First-principles data

## monoclinic hafnium oxide, Re-for-Hf substitution (Re_Hf), net spin 2 μB at charge +1 and 3 μB at charge 0
r²SCAN results
remark: a lower electronic state was found; such energies were too low in their lab check
vertical emission energy if radiative (electron capture at charge +1): 0.69 eV
vertical photoionization energy (electron release from charge 0): 3.55 eV

## β-silicon nitride, Si vacancy (V_Si), net spin 2 μB at charge 0 and 1 μB at charge -1
HISS results
remark: such values missed their lab check
vertical emission energy if radiative (electron capture at charge 0): 3.89 eV
vertical photoionization energy (electron release from charge -1): 5.83 eV
vertical emission energy if radiative (hole capture at charge -1): 0.80 eV
vertical photoionization energy (hole release from charge 0): 2.74 eV